When Mn2As in F-43m is calculated with PBEsol (remark: doubtful), the net magnetic moment μ is 0.33 μB per atom. We ran HISS on the (11-20) face of Co3Ni2Ag in P-6m2, hexagonal (6.4 Å thick layer) (remark: doubtful: the cells may be in different spin or electronic states, so their differences needn't come from the stated change) and found that its net magnetic moment μ is 1.31 μB per atom. We ran r2SCAN+rVV10 on the (11-20) face of VFeSb in P63/mmc, hexagonal (8.7 Å thick layer) (remark: doubtful: the run may have ended in a false, metastable or unconverged electronic or spin state) and found that its net magnetic moment μ is 1.19 μB per atom. When TaVMo2S6Se2 in Pm is calculated with rev-vdW-DF2, the net magnetic moment μ is 0.07 μB per atom. When the (100) face of MnNi4Ge in C2/m, monoclinic (7.5 Å thick layer) is calculated with PBEsol, the net magnetic moment μ is 0.65 μB per atom. We ran r2SCAN on the (010) face of FeRhS4 in P21/c, monoclinic (11.0 Å thick layer) and found that its net magnetic moment μ is 0.16 μB per atom. When ordered MnAs0.5Sb0.5 in P-6m2, hexagonal is calculated with LDA, the net magnetic moment μ is 1.56 μB per atom. When a sheet of AgCoCl3 in Cmc21 (2 layers) is calculated with r2SCAN+rVV10 (remark: not the ground state), the net magnetic moment μ is 0.60 μB per atom.